We ran r2SCAN on a Ge dangling bond (backed by three Ge) near the interface of GeO2 on Ge(001) (model 2) (0.2 Å into the Ge from interface 2, total charge 0, reaction: Ge• + H2 → Ge-H + H) (remark: one path at one site in one model; not checked against measurements) and found that its reaction energy referenced to isolated reactants, with the products fully separated is 1.64 eV.
When a silicon dangling bond back-bonded to one silicon and two germanium atoms near the interface of HfO2/SiO2 on Si0.75Ge0.25(001) biaxially strained to match silicon (0.6 Å into the Si0.75Ge0.25 from interface 4, the lower (001) face of Si0.75Ge0.25 against SiO2, total charge 0, reaction: Si• + HF → Si-F + H) is calculated with r2SCAN+rVV10 (remark: one path at one site in one model; not checked against measurements), the reaction energy referenced to isolated reactants, with the products fully separated is 0.39 eV.
When an N dangling bond (backed by three Ga) near the interface of HfO2 on GaN(0001) (1.2 Å into the GaN from interface 2, the N face, (000-1), of GaN against HfO2, total charge 0, reaction: N• + H2 → N-H + H) is calculated with RPBE (remark: one path at one site in one model; not checked against measurements), the reaction energy referenced to isolated reactants, with the products fully separated is 0.30 eV.
When a Si dangling bond (backed by three Si, a model of the Pb1 centre) near the interface of Si(001)/SiO2 interface, model 2 (1.1 Å into the Si from interface 2, total charge 0, reaction: Si• + H2 → Si-H + H) is calculated with r2SCAN (remark: one path at one site in one model; the same calculation in HSE06 missed its lab check), the reaction energy referenced to isolated reactants, with the products fully separated is 1.35 eV.
We ran r2SCAN on a Si dangling bond (backed by one Ge, one O and one Si) near the interface of SiO2 on Si0.5Ge0.5(001) strained to Si (0.7 Å into the Si0.5Ge0.5 from interface 2, total charge 0, reaction: Si• + H2 → Si-H + H) (remark: one path at one site in one model; the same calculation in HSE06 missed its lab check) and found that its reaction energy referenced to isolated reactants, with the products fully separated is 1.32 eV.
When an unsaturated bond on a Ga atom bonded to three As atoms, close to the interface of HfO2 on GaAs(110) (1.0 Å into the GaAs from interface 2, the lower (110) face of GaAs against HfO2, total charge 0, reaction: Ga• + H2 → Ga-H + H) is calculated with r2SCAN (remark: one path at one site in one model; not checked against measurements), the reaction energy referenced to isolated reactants, with the products fully separated is 1.57 eV.
When a Si dangling bond back-bonded to three N atoms near the interface of Si3N4 on the polar faces of Al0.25Ga0.75N (1.0 Å into the amorphous Si3N4 from interface 2, the N face, (000-1), of Al0.25Ga0.75N against Si3N4, total charge 0, reaction: Si• + HCl → Si-Cl + H) is calculated with LC-ωPBE (remark: one path at one site in one model; the dangling bond's spin starts on another atom; not checked against measurements), the reaction energy referenced to isolated reactants, with the products fully separated is 0.58 eV.
When Ge_2O≡Ge dangling bond near the Ge(001)/Al2O3 interface (0.9 Å into the Ge from interface 1, the upper (001) face of Ge against Al2O3, total charge 0, reaction: Ge• + H2 → Ge-H + H) is calculated with r2SCAN (remark: one path at one site in one model; not checked against measurements), the reaction energy referenced to isolated reactants, with the products fully separated is 1.55 eV.
When an N dangling bond (backed by two Si) near the interface of Si3N4 on the polar faces of GaN (2.4 Å into the amorphous Si3N4 from interface 2, the N face, (000-1), of GaN against Si3N4, total charge 0, reaction: N• + H2 → N-H + H) is calculated with r2SCAN+rVV10 (remark: one path at one site in one model; not checked against measurements), the reaction energy referenced to isolated reactants, with the products fully separated is 0.52 eV.
When a Si dangling bond (backed by three Si, a model of the Pb1 centre) near the interface of Si4O5N2 on Si(001) (1.0 Å into the Si from interface 2, total charge 0, reaction: Si• + H2 → Si-H + H) is calculated with HSE06 (remark: one path at one site in one model; this method missed its lab check), the reaction energy referenced to isolated reactants, with the products fully separated is 1.20 eV.
We ran HISS on a Ge dangling bond back-bonded to three Ge atoms near the HfO2/Ge(001) interface (0.7 Å into the Ge from interface 2, the lower (001) face of Ge against HfO2, total charge 0, reaction: Ge• + HCl → Ge-Cl + H) (remark: one path at one site in one model; an end point may not be fully relaxed; not checked against measurements) and found that its reaction energy referenced to isolated reactants, with the products fully separated is 0.80 eV.
When a Si dangling bond backed by two Si and one Ge near the SiO2/Si0.75Ge0.25(110) interface, with the Si0.75Ge0.25 strained to Si (0.8 Å into the Si0.75Ge0.25 from interface 2, total charge 0, reaction: Si• + H2 → Si-H + H) is calculated with HISS (remark: one path at one site in one model; the same calculation in HSE06 missed its lab check), the reaction energy referenced to isolated reactants, with the products fully separated is 1.14 eV.